{"formula": "AlN", "case": "N vacancy defect adjacent to a B substitutional on Al, net magnetization 1 μB (q = 0), 0 μB (q = -1)", "xc": "HSE06", "remark": "a lower electronic state was found; one vibration describes it poorly; such values missed their lab check", "Huang–Rhys factor S for relaxation in charge state 0 from the geometry of charge state -1": 25, "energy of the effective phonon mode at charge 0, 1D configuration coordinate for the 0/-1 transition [meV]": 71, "Huang–Rhys factor S for relaxation in charge state -1 from the geometry of charge state 0": 23, "energy of the effective phonon mode at charge -1, 1D configuration coordinate for the 0/-1 transition [meV]": 50, "emission linewidth at 0 K for hole capture by the -1 charge state [eV]": 0.49}
{"formula": "alpha-quartz SiO2", "sg": "P3221", "case": "interstitial F, net spin 0 μB at charge +1 and 1 μB at charge 0, in a metastable form at charge +1", "xc": "DD-r2SCAN", "remark": "the same atoms are lower as another defect; one vibration describes it poorly; from an extrapolated curve; such values missed their lab check", "Huang–Rhys factor S for relaxation in charge state +1 from the geometry of charge state 0": 93}
{"formula": "corundum (Al2O3)", "case": "Ta at an interstitial site, total spin moment of 1 μB in the 0 charge state and 2 μB in the -1 charge state, with a metastable structure in the 0 charge state", "xc": "r2SCAN", "remark": "one charge is never the lowest (negative U); the spin is unsure; one vibration describes it poorly; such values missed their lab check", "Huang–Rhys factor S for relaxation in charge state 0 from the geometry of charge state -1": 49, "energy of the effective phonon mode at charge 0, 1D configuration coordinate for the 0/-1 transition [meV]": 41, "energy of the effective phonon mode at charge -1, 1D configuration coordinate for the 0/-1 transition [meV]": 45, "emission linewidth at 0 K for hole capture by the -1 charge state [eV]": 0.52}
{"formula": "diamond cubic Si", "sg": "Fd-3m", "case": "As on Si's site next to Te on Si's site, net spin 1 μB at charge +2 and 0 μB at charge +1", "xc": "r2SCAN", "remark": "it has rearranged away from the named sites; the pair isn't bound at some charges; one vibration describes it poorly; one charge would lose its carrier to a band; from an extrapolated curve; such values missed their lab check", "Huang–Rhys factor S for relaxation in charge state +2 from the geometry of charge state +1": 32}
{"formula": "zinc-blende ZnSe", "sg": "F-43m", "case": "vacancy of Se, net spin 0 μB at charge +2 and 1 μB at charge +1", "xc": "HISS", "remark": "one charge is never the lowest (negative U); one vibration describes it poorly; such values missed their lab check", "Huang–Rhys factor S for relaxation in charge state +2 from the geometry of charge state +1": 90, "energy of the effective phonon mode at charge +2, 1D configuration coordinate for the +2/+1 transition [meV]": 11, "energy of the effective phonon mode at charge +1, 1D configuration coordinate for the +2/+1 transition [meV]": 11, "emission linewidth at 0 K for hole capture by the +1 charge state [eV]": 0.29}
{"formula": "anatase O2Ti", "case": "N substitutional on O, net magnetization 0 μB (q = +7), 1 μB (q = +6)", "xc": "HSE06", "remark": "it has rearranged away from the named sites; the same atoms are lower as another defect; one charge is never the lowest (negative U); an unsure charge correction; one vibration describes it poorly; from an extrapolated curve; such values missed their lab check", "Huang–Rhys factor S for relaxation in charge state +6 from the geometry of charge state +7": 45}
{"formula": "4H-CSi", "sg": "P63mc, hexagonal", "case": "C vacancy defect adjacent to Si on the C site, C(k) and C(k) sites, total magnetization 1 μ_B (q = -1) and 0 μ_B (q = -2)", "xc": "HSE06", "remark": "the same atoms are lower as another defect; it has rearranged away from the named sites; one vibration describes it poorly; such values missed their lab check", "Huang–Rhys factor S for relaxation in charge state -1 from the geometry of charge state -2": 14, "energy of the effective phonon mode at charge -1, 1D configuration coordinate for the -1/-2 transition [meV]": 40, "Huang–Rhys factor S for relaxation in charge state -2 from the geometry of charge state -1": 20, "energy of the effective phonon mode at charge -2, 1D configuration coordinate for the -1/-2 transition [meV]": 30}
{"formula": "CdTe", "case": "Te vacancy defect, net magnetization 1 μB (q = +1), 0 μB (q = 0)", "xc": "HSE06", "remark": "one charge is never the lowest (negative U); one vibration describes it poorly; such values missed their lab check", "Huang–Rhys factor S for relaxation in charge state +1 from the geometry of charge state 0": 120, "energy of the effective phonon mode at charge +1, 1D configuration coordinate for the +1/0 transition [meV]": 5, "Huang–Rhys factor S for relaxation in charge state 0 from the geometry of charge state +1": 86, "energy of the effective phonon mode at charge 0, 1D configuration coordinate for the +1/0 transition [meV]": 13}